Calculated properties

Crystal & System & Method & Remark & Result \\
\hline
AlCp adsorbed on Al-terminated θ-CuAl2(001) precovered with 10.9 Al per nm² & 1.46 nm² cell & rev-vdW-DF2 & - & shortest aluminum-aluminum bond from adsorbate to surface 2.65 Å; minimum adsorbate–surface C–Al distance 2.23 Å; longest C-C bond length in the adsorbate 1.44 Å; aluminum–carbon bond length in the adsorbate 2.40 Å \\
AlH3(N(CH3)3) adsorbed on Al/Sc-terminated Al3Sc(111) precovered with 6.9 Cl per nm² & slab cell with a surface area of 1.16 nm² & rev-vdW-DF2 & an adsorbed state may be short-lived; it may split as it lands & shortest aluminum-aluminum bond from adsorbate to surface 2.74 Å; minimum adsorbate–surface Al–Sc distance 3.00 Å; minimum adsorbate–surface H–Al distance 1.79 Å; minimum adsorbate–surface H–Sc distance 1.94 Å; aluminum–nitrogen bond length in the adsorbate 2.07 Å; carbon–nitrogen bond length in the adsorbate 1.49 Å \\
Al(N(CH₃)₂)3F adsorbed on the Al-terminated γ-TiAl(110) surface & - & rev-vdW-DF2 & - & shortest aluminum-aluminum bond from adsorbate to surface 3.08 Å; minimum adsorbate–surface N–Al distance 2.04 Å; maximum Al–N bond distance in the adsorbate 2.00 Å; maximum C–N bond distance in the adsorbate 1.50 Å; aluminum–fluorine bond length in the adsorbate 1.70 Å \\
Al(N(CH₃)₂)3Cl adsorbed on the Al-terminated Al₃Ta(110) surface & - & rev-vdW-DF2 & - & shortest aluminum-aluminum bond from adsorbate to surface 3.06 Å; minimum adsorbate–surface N–Al distance 2.04 Å; maximum Al–N bond distance in the adsorbate 2.05 Å; maximum C–N bond distance in the adsorbate 1.50 Å; aluminum–chlorine bond length in the adsorbate 2.21 Å \\
Al(C₂H₅)₂Cl(ads) on RuAl(100) with Al termination & - & rev-vdW-DF2 & - & shortest aluminum-aluminum bond from adsorbate to surface 2.57 Å; minimum adsorbate–surface Al–Ru distance 2.58 Å; minimum adsorbate–surface C–Al distance 2.25 Å; minimum adsorbate–surface Cl–Al distance 2.40 Å; maximum Al–C bond distance in the adsorbate 2.18 Å; carbon–carbon bond length in the adsorbate 1.53 Å \\
AlH(CH₃)₂Br(ads) on Al₃Ti(110) with Al termination & - & rev-vdW-DF2 & some starts fell apart, so it may be short-lived & shortest aluminum-aluminum bond from adsorbate to surface 2.63 Å; minimum adsorbate–surface Al–Ti distance 2.94 Å; minimum adsorbate–surface Br–Al distance 2.57 Å; minimum adsorbate–surface C–Al distance 2.29 Å; minimum adsorbate–surface H–Ti distance 1.84 Å; minimum adsorbate–surface H–Al distance 1.88 Å \\